- N at the symmetric Σ11 (332)[1-10] tilt GB in face-centered cubic Cu, solute in interstitial positions, 3.34 per nm² of boundary area: r2SCAN meta-GGA closest N-Cu approach 2.07 Å, d_min(N-N) 2.53 Å, q_Bader(N solute) -1.09 e, increase in normal expansion over the pure, solute-free grain boundary 0.06 Å